DFT results

crystal  system  method  remark  result
amorphous oxide of Ga and Zn in the atomic ratio 2:1  Ga atom (bonded to 4 O; 3.31 Å from the defect) at an O vacancy holding one H (charge +1; as H on metal; the missing O was bonded to 2 Ga and 2 Zn; nearest metals Ga at 1.7 Å, Ga at 2.2 Å, Zn at 2.5 Å, Zn at 2.5 Å and Zn at 2.9 Å)  LAK on r2SCAN geometries  such values missed their lab check; a learned potential made the glass  quadrupole coupling C_Q of ⁷¹Ga 14.1 MHz
amorphous InGaZnO4 with a low mass density of 5.53 g cm⁻³  Ga atom (bonded to 4 O; 3.72 Å from the defect) at an O vacancy with one H 2.7 Å away (charge -1; as H on metal; the missing O was bonded to 1 Ga and 2 Zn; the metals nearest to the vacant site are Ga at 1.4 Å, Zn at 1.8 Å, Ga at 2.9 Å, Zn at 3.4 Å and Ga at 3.7 Å)  HSE06 on r2SCAN geometries  such values missed their lab check; a learned potential made the glass; metals trap two of the electrons, and in HSE06 such forms are almost never as stable as charge +1  quadrupole coupling C_Q of ⁷¹Ga -14.4 MHz
amorphous oxide of Ga and Zn in the atomic ratio 1:2  Ga atom (bonded to 4 O; 3.73 Å from the defect) at interstitial H (charge +1; as a hydroxyl; nearest metals Ga at 2.5 Å, Zn at 2.6 Å, Zn at 2.7 Å, Ga at 2.8 Å and Zn at 3.0 Å)  HSE06 on r2SCAN geometries  such values missed their lab check; a learned potential made the glass; includes a lasting rearrangement of the glass  quadrupole coupling C_Q of ⁷¹Ga -10.0 MHz
amorphous-phase Ga2O3  Ga atom (bonded to 4 O; to 5 O without the defect; 2.43 Å from the defect) at an O vacancy holding one H (charge +1; as H on metal; the missing O was bonded to 3 Ga; nearest metals Ga at 1.9 Å, Ga at 2.0 Å, Ga at 2.4 Å, Ga at 2.8 Å and Ga at 3.6 Å)  LAK on r2SCAN geometries  such values missed their lab check; a learned potential made the glass  quadrupole coupling C_Q of ⁷¹Ga 15.3 MHz
amorphous In-Ga-Zn oxide (In:Ga:Zn = 4:1:1)  Ga atom (bonded to 5 O at 1.84 to 2.03 Å), defect-free, quenched sample 6  r2SCAN meta-GGA  such values missed their lab check; a learned potential made the glass  quadrupole coupling C_Q of ⁷¹Ga -21.0 MHz; field-gradient asymmetry η 0.34
amorphous oxide of In and Ga in the atomic ratio 2:1  Ga atom (bonded to 4 O at 1.82 to 1.86 Å), pristine structure from quench run 6  r2SCAN meta-GGA  such values missed their lab check; a learned potential made the glass; the sign means little, as η is near 1  quadrupole coupling C_Q of ⁷¹Ga 4.5 MHz; field-gradient asymmetry η 0.98
amorphous In-Ga-Zn oxide (In:Ga:Zn = 2:1:3)  Ga atom (bonded to 5 O; 2.66 Å from the defect) at an O vacancy with one H 3.6 Å away (charge -1; as H on metal; the missing O was bonded to 1 In, 2 Ga and 1 Zn; the metals nearest to the vacant site are Ga at 1.3 Å, In at 1.7 Å, Zn at 2.7 Å, Ga at 3.1 Å and Zn at 3.3 Å)  LAK on r2SCAN geometries  such values missed their lab check; a learned potential made the glass; metals trap two of the electrons, and in HSE06 such forms are almost never as stable as charge +1  quadrupole coupling C_Q of ⁷¹Ga 25.3 MHz
amorphous oxide of Ga and Zn in the atomic ratio 5:1  Ga atom (bonded to 5 O; 3.08 Å from the defect) at an O vacancy holding one H (charge +1; as H on metal; the missing O was bonded to 3 Ga; nearest metals Ga at 1.7 Å, Ga at 2.7 Å, Ga at 2.8 Å, Ga at 3.1 Å and Ga at 3.4 Å)  r2SCAN meta-GGA  such values missed their lab check; a learned potential made the glass  quadrupole coupling C_Q of ⁷¹Ga 16.0 MHz; field-gradient asymmetry η 0.57
a-InGaZnO (In:Ga:Zn = 1:4:1)  Ga atom (bonded to 4 O at 1.84 to 1.88 Å), pristine structure from quench run 4  r2SCAN meta-GGA  such values missed their lab check; a learned potential made the glass  quadrupole coupling C_Q of ⁷¹Ga -15.5 MHz; field-gradient asymmetry η 0.65
amorphous oxide of In and Ga in the atomic ratio 1:2  Ga atom (neighbours O at 1.78, 1.79, 1.83 and 1.93 Å; nearest metal In at 3.02 Å; 2.43 Å from the defect) at interstitial H (charge +1; as a hydroxyl; nearest metals Ga at 2.2 Å, Ga at 2.4 Å, Ga at 2.7 Å, Ga at 2.7 Å and Ga at 2.8 Å)  r2SCAN meta-GGA  such values missed their lab check; a learned potential made the glass; includes a lasting rearrangement of the glass  quadrupole coupling C_Q of ⁷¹Ga 29.7 MHz; field-gradient asymmetry η 0.17
a-InGaZnO (In:Ga:Zn = 1:1:4)  Ga atom (bonded to 4 O; 2.56 Å from the defect) at interstitial H (charge +1; as a hydroxyl; nearest metals Zn at 2.3 Å, Ga at 2.6 Å, Ga at 2.7 Å, In at 2.9 Å and Zn at 2.9 Å)  r2SCAN meta-GGA  such values missed their lab check; a learned potential made the glass  quadrupole coupling C_Q of ⁷¹Ga -8.1 MHz; field-gradient asymmetry η 0.66
a-InGaZnO (In:Ga:Zn = 1:2:1)  Ga atom (bonded to 5 O at 1.89 to 2.06 Å), pristine structure from quench run 8  HSE06 on r2SCAN geometries  such values missed their lab check; a learned potential made the glass  quadrupole coupling C_Q of ⁷¹Ga 9.0 MHz
amorphous In-Ga oxide (In:Ga = 1:5)  Ga atom (bonded to 4 O; 3.88 Å from the defect) at an O vacancy (charge +2; the missing O was bonded to 3 Ga; nearest metals Ga at 1.8 Å, Ga at 2.3 Å, Ga at 2.4 Å, Ga at 2.5 Å and In at 3.5 Å)  LAK on r2SCAN geometries  such values missed their lab check; a learned potential made the glass  quadrupole coupling C_Q of ⁷¹Ga 29.5 MHz
a-InGaZnO (In:Ga:Zn = 1:3:6)  Ga atom (bonded to 4 O at 1.83 to 1.93 Å), pristine structure from quench run 5  HSE06 on r2SCAN geometries  such values missed their lab check; a learned potential made the glass; the sign means little, as η is near 1  quadrupole coupling C_Q of ⁷¹Ga 10.6 MHz
amorphous oxide of Ga and Zn in the atomic ratio 1:1  Ga atom (bonded to 4 O; 2.98 Å from the defect) at an O vacancy (charge +2; the missing O was bonded to 2 Ga and 1 Zn; nearest metals Zn at 1.8 Å, Ga at 2.0 Å, Ga at 2.4 Å, Ga at 3.0 Å and Zn at 3.2 Å)  LAK on r2SCAN geometries  such values missed their lab check; a learned potential made the glass  quadrupole coupling C_Q of ⁷¹Ga 16.9 MHz
amorphous In-Ga-Zn oxide (In:Ga:Zn = 3:2:1)  Ga atom (bonded to 4 O; 3.84 Å from the defect) at an O vacancy (charge +2; the missing O was bonded to 1 In, 1 Ga and 2 Zn; nearest metals In at 2.2 Å, Zn at 2.3 Å, Ga at 2.5 Å, Zn at 2.6 Å and In at 3.6 Å)  LAK on r2SCAN geometries  such values missed their lab check; a learned potential made the glass; includes a lasting rearrangement of the glass  quadrupole coupling C_Q of ⁷¹Ga 16.8 MHz
a-InGaZnO (In:Ga:Zn = 1:1:2)  Ga atom (bonded to 4 O; 3.81 Å from the defect) at an O vacancy holding two H (charge +2; as one H on metal and a hydroxyl; the missing O was bonded to 1 Ga and 2 Zn; nearest metals Ga at 1.9 Å, Zn at 2.0 Å, Zn at 2.5 Å, Ga at 3.3 Å and Zn at 3.4 Å)  r2SCAN meta-GGA  such values missed their lab check; a learned potential made the glass  quadrupole coupling C_Q of ⁷¹Ga 10.0 MHz; field-gradient asymmetry η 0.15
amorphous In-Ga oxide (In:Ga = 1:1)  Ga atom (bonded to 4 O; 3.65 Å from the defect) at two interstitial H from a split H2 (charge 0; as one H on metal and a hydroxyl; the metals nearest to either H are In at 1.8 Å, Ga at 2.3 Å, In at 2.7 Å, In at 2.7 Å and In at 2.8 Å)  LAK on r2SCAN geometries  such values missed their lab check; a learned potential made the glass  quadrupole coupling C_Q of ⁷¹Ga -17.5 MHz
a-InGaZnO (In:Ga:Zn = 10:1:1)  Ga atom (bonded to 4 O; 3.66 Å from the defect) at interstitial H (charge -1; as a hydroxyl; nearest metals In at 2.5 Å, In at 2.6 Å, In at 2.7 Å, In at 2.7 Å and In at 3.0 Å)  HSE06 on r2SCAN geometries  such values missed their lab check; a learned potential made the glass; it may ionize in a larger cell; metals trap two of the electrons, and in HSE06 such forms are almost never as stable as charge +1; includes a lasting rearrangement of the glass  quadrupole coupling C_Q of ⁷¹Ga 15.5 MHz
amorphous In-Ga-Zn oxide (In:Ga:Zn = 1:3:2)  Ga atom (bonded to 5 O; 3.31 Å from the defect) at interstitial H (charge +1; as a hydroxyl; nearest metals Ga at 2.4 Å, Ga at 2.5 Å, Ga at 2.5 Å, Zn at 2.6 Å and In at 3.1 Å)  LAK on r2SCAN geometries  such values missed their lab check; a learned potential made the glass  quadrupole coupling C_Q of ⁷¹Ga 9.4 MHz
a-InGaZnO (In:Ga:Zn = 2:1:1)  Ga atom (bonded to 5 O; 2.83 Å from the defect) at an O vacancy holding one H (charge -1; as H on metal; the missing O was bonded to 3 In and 1 Zn; nearest metals Zn at 1.7 Å, In at 1.9 Å, In at 2.0 Å, In at 2.4 Å and Ga at 3.7 Å)  HSE06 on r2SCAN geometries  such values missed their lab check; a learned potential made the glass; it may ionize in a larger cell; metals trap two of the electrons, and in HSE06 such forms are almost never as stable as charge +1  quadrupole coupling C_Q of ⁷¹Ga -11.5 MHz
a-InGaZnO (In:Ga:Zn = 3:1:1)  Ga atom (bonded to 6 O at 1.92 to 2.33 Å), pristine structure from quench run 8  r2SCAN meta-GGA  such values missed their lab check; a learned potential made the glass  quadrupole coupling C_Q of ⁷¹Ga 16.8 MHz; field-gradient asymmetry η 0.17
a-InGaZnO (In:Ga:Zn = 2:3:1)  Ga atom (bonded to 4 O; 3.41 Å from the defect) at interstitial H (charge +1; as a hydroxyl; nearest metals Ga at 2.4 Å, Ga at 2.6 Å, In at 2.7 Å, Ga at 2.8 Å and Ga at 3.0 Å)  HSE06 on r2SCAN geometries  such values missed their lab check; a learned potential made the glass  quadrupole coupling C_Q of ⁷¹Ga -20.6 MHz
amorphous oxide of In and Ga in the atomic ratio 3:1  Ga atom (bonded to 5 O at 1.86 to 2.03 Å), pristine structure from quench run 7  r2SCAN meta-GGA  such values missed their lab check; a learned potential made the glass  quadrupole coupling C_Q of ⁷¹Ga 24.1 MHz; field-gradient asymmetry η 0.56